Computed values

Zr6AuSn2 in P31m, neutral Au-on-Sn antisite, 27-atom cell by PBEsol -> DOS within ~0.4 eV of EF 1.090 states/eV per atom
Ag1 Cd1 K1 S2 in #13, neutral interstitial cadmium (Cd_i), supercell size: 30 atoms, reference: pure elements by LDA (remark: doubtful: it includes the strain energy of another functional's geometry) -> E_f 1.26 eV
CsRbCdHgSb2 in P3m1, Ga substituting for Hg, 1 in 4 by MACE-MPA-0 (machine-learned potential) -> substitution energy E_sub 0.31 eV
K2 Se4 Sr1 Th1 in #10, cerium substituting for thorium (Ce_Th), on 1 of 4 sublattice sites by DD-r2SCANH -> theoretical width of the largest electronic gap close to EF 2.537 eV, theoretical HOMO-LUMO gap 2.537 eV